DFT results

| Formula | Symmetry | Method | Bulk modulus [GPa] |
|---|---|---|---|
| Ge2PdPt | Pmc2_1, orthorhombic | MACE-MPA-0 (machine-learned potential) | 128 |